Simulation summary

Formula; System; Theory; Remark; Removal energy at the easiest site found, with any ligands taken from the surface [eV]
Si(100)-(2×1):H (one H on each dimer atom) after adsorbing 2.5 HCl per nm²; removal of one surface atom as SiCl2(g), 1.18 nm² surface cell; rev-vdW-DF2//r2SCAN+rVV10; "not checked against measurements; a rebuilt layer, which a real surface needn't reach; an upper bound"; 1.80